Calculations on the (11-20) surface of LaYO3 (space group P-3m1) (5.6 Å film) with MACE-MPA-0 (machine-learned potential) yield a surface energy γ of 1.17 J m⁻².
With r2SCAN+D4, we obtain for a sheet of Al$_5$InTeSe$_3$S$_2$ (remark: doubtful: the cell and its end members may not have kept one structure) an enthalpy of mixing from the two-dimensional end members In$_6$TeSe$_3$S$_2$ and Al$_6$TeSe$_3$S$_2$ of the same structure type of -0.526 meV atom⁻¹.
Experimentally, MgO (Fm-3m) has an electron affinity of 1 eV. Calculations on the (0 0 1) surface of SOD-magnesium oxide (9.4 Å thick film) with r2SCAN yield an EA of 3.41 eV.
Calculations on orthorhombic magnesium orthostannate (space group Pbam) with PBE (remark: doubtful: it includes the strain energy of another functional's geometry) yield a formation energy per atom of -2.03 eV/atom.
With PBEsol, we obtain for the (0 0 1) surface of monoclinic Ni$_3$In$_2$Bi$_2$ (space group C2/m) (15.4 Å thick film) a N(E) within ~0.2 eV of E$_F$ of 0.499 states/eV per atom.
With r2SCAN+D3(BJ), we obtain for Pb at the Sb position (site 1 of 2) in monoclinic Bi$_2$Sb$_2$STe$_5$ (space group Cm) (substitution level 1/6) a lattice parameter a of 7.414 Å, a cell length b of 4.267 Å, a cell parameter along the c axis of 20.55 Å, an average distance from the impurity site to the 6 nearest atoms of 3.187 Å and a lattice volume change on a per-atom basis of 0.286 %.
Calculations on a sheet of hexagonal WPI (space group P6$_3$mc) (3-layer) with r2SCAN+rVV10 (remark: doubtful) yield a work function of 3.11 eV.
With PBE, we obtain for orthorhombic Fe$_2$CoAg (space group Pmmm) a formation energy per atom of 0.23 eV/atom.
With LDA, we obtain for the (0001) surface of hexagonal LiHg$_3$ (space group P6$_3$/mmc) (4.7 Å thick film) a N(E) within ~0.2 eV of E$_F$ of 0.416 states/eV per atom.
With PBE, we obtain for a neutral O vacancy defect (6-fold site) in tetragonal Ba$_2$HgZnO$_4$ (space group P4/mmm) (+2% biaxial epitaxial strain on (001) (ordered-phase indexing), 32-atom simulation cell) (remark: doubtful) a total spin moment m$_s$ of the cell of 0.444 μ_B and a maximum site-projected spin moment of 0.017 μ_B.
Calculations on a neutral Nb vacancy defect in monoclinic Ta$_3$Nb$_2$C$_5$ (space group C2/m) (30-atom cell, chemical potentials of the pure elements) with PBEsol yield an E$_f$ of 4.37 eV.
Calculations on a sheet of WMo3Se2Te6 (space group Pm) (2 layers) with r2SCAN yield a N(E) within ~0.2 eV of E$_F$ of 0.238 states/eV per atom.